With r2SCAN+rVV10, we obtain for Rb2NaNbS4 in P-1, no. 2 a bulk modulus of 21 GPa.

Calculations on Ni7(TeO3)6Cl2 in R-3, no. 148 with r2SCAN+U yield a bulk modulus of 55 GPa.